First-principles data

RPBE run on interstitial B at the (211) twin boundary in C11b MoSi2, one solute atom per 0.85 nm² (remark: not checked against measurements) finished: segregation energy from an interstitial site in bulk MoSi2 (negative if bound) (most stable site) = -1.15 eV